Computed values

crystal, symmetry, case, method, remark, vacuum work function [eV]
(100)-oriented FeRh2Pt surface, I-4m2, 5.7 Å thick, r²SCAN, -, 4.9
(0001)-oriented Co3Ga2Al2 surface, R-3m, 19.2 Å thick, HSE, -, 4.8
(101)-oriented Rh2PdSi2 surface, P4/mbm, 10.3 Å thick, GGA-PBEsol, -, 4.8
RhIn2, P-62m, "(10-10) surface, 6.4 Å film", HISS, -, 4.4
(001)-oriented Ni8Te surface, I4/mmm, 7.2 Å thick, DFT-LDA, -, 4.7
(0001)-oriented TiTa6Nb2 surface, P-3m1, 17.0 Å thick, GGA-PBEsol, -, 3.9
(100)-oriented LiVF4 surface, Cmmm, 9.6 Å thick, DFT-LDA, -, 7.0
SmCoGe, Pnma, "(100) surface, 3.6 Å film", PBEsol+SOC, doubtful, 3.1
Hf3Te2, I4/mmm, "sheet, N = 2 layers", r2SCAN+D3(BJ), -, 4.0
(100)-oriented Np2Ni2In surface, P4/mbm, 7.0 Å thick, r²SCAN, not the ground state, 3.1
BaAg2Ge2, -, "(100) film, about 9 Å thick, with Cu for the outermost Ag", HSE, -, 3.4
ZrAuCu, -, "(100) film, approximately 8 Å thick, with Ag on the outermost Au sites", HSE, -, 3.8
(10-10)-oriented YPd2Si surface, P63/mmc, 3.7 Å thick, SCAN+rVV10, -, 3.6
BaRhPt2Ga4, R-3m, "(10-10) surface, 3.7 Å film", HISS, -, 3.8
(111)-oriented YGa3 surface, Pm-3m, 7.3 Å thick, DFT-LDA, -, 3.9
NbMo3S8, -, "neutral Mo vacancy (site 3 of 3) in a sheet, 36-atom cell", r2SCAN+rVV10, -, 6.1
PtPdCu2, -, "(110) film, about 8 Å thick, with Au for the outermost Cu", HSEsol, -, 5.6
Ti4FeNi, -, "(110) film, ≈8-Å-thick layer", HSE, -, 4.1
(10-10)-oriented Ca4Zn3Sn surface, R-3m, 6.0 Å thick, HSE, -, 2.9
(110)-oriented Ti4Ta2C5 surface, C2/m, 8.8 Å thick, AM05, -, 2.4
(010)-oriented FeCo3Pt surface, P21/m, 5.4 Å thick, EV93, -, 4.1
RhPtNi2, P4mm, "(110) surface, 3.8 Å film", GGA-PBEsol, -, 5.4
(010)-oriented Sc6PAs5 surface, C2/m, 11.4 Å thick, SG4, -, 4.1
(001)-oriented Sr2Rh3Sb4 surface, Fmmm, 13.3 Å thick, r²SCAN, -, 3.6